Computed values

C on O's site with added H near the interface of amorphous SiO2 on amorphous InGaZnO4 (model 2), 1.7 Å into the amorphous SiO2 from interface 1; r²SCAN (remark: one site in one model; includes a wider rearrangement of the stack; an unsure charge correction; not checked against measurements); H binding energy with E$_{F}$ at midgap of a-InGaZnO$_{4}$ (free-atom reference, positive = bound): 3.12 eV
an N dangling bond (backed by two Si) with added H near the interface of Si3N4 on the polar faces of GaN, 2.5 Å into the amorphous Si3N4 from interface 2, the N face, (000-1), of GaN against Si3N4; HSE06 (remark: one site in one model; a lower structure may be missing; a form with H as a separate proton is probably lower; not checked against measurements); binding energy of H relative to a free H atom (positive if bound), charge state 0 before and after binding: 4.20 eV; hydrogen binding energy referenced to the free atom (Fermi energy at the GaN valence-band maximum, positive if favourable): 2.28 eV
O vacancy with added H near the interface of monoclinic HfO$_{2}$(001) on amorphous SiO$_{2}$, 2.5 Å into the monoclinic HfO2 from interface 1; HSE06 (remark: one site in one model; includes a wider rearrangement of the stack; not checked against measurements); binding energy of H relative to a free H atom (positive if bound), charge state -1 before and after binding: 3.07 eV; binding energy (positive if bound) relative to a free H atom (Fermi level at the CBM of monoclinic HfO2): 2.89 eV
•N≡Si2Ga dangling bond with an added H, near the interface of Si$_{3}$N$_{4}$ on polar-face Al$_{0.25}$Ga$_{0.75}$N, 1.4 Å into the amorphous Si3N4 from interface 1, the metal face, (0001), of Al0.25Ga0.75N against Si3N4; r²SCAN (remark: one site in one model; a lower structure may be missing; not checked against measurements); binding energy with respect to free atomic hydrogen for a mid-gap Fermi level in Al$_{0.25}$Ga$_{0.75}$N (positive means favourable): 3.58 eV; energy cost of removing the bound H as a free atom with E$_{F}$ at the conduction band edge of Al$_{0.25}$Ga$_{0.75}$N: 2.13 eV
Pt on Si's site with added H near the interface of SiO2 on Si0.75Ge0.25(001) strained to Si, 3.4 Å into the Si0.75Ge0.25 from interface 1; r²SCAN (remark: one site in one model; not checked against measurements); energy cost of removing the bound H as a free atom with E$_{F}$ at the conduction band edge of Si$_{0.75}$Ge$_{0.25}$: 2.61 eV
(V_O + H) near the interface of Al$_{0.25}$Ga$_{0.75}$N(0001) with overlying Al$_{2}$O$_{3}$, 0.8 Å into the amorphous Al2O3 from interface 1, the Ga face, (0001), of Al0.25Ga0.75N against Al2O3; HSE06 (remark: one site in one model; not checked against measurements); binding energy of H relative to a free H atom (positive if bound), charge state +1 before and after binding: 3.47 eV; energy cost of removing the bound H as a free atom with E$_{F}$ at the conduction band edge of Al$_{0.25}$Ga$_{0.75}$N: 2.07 eV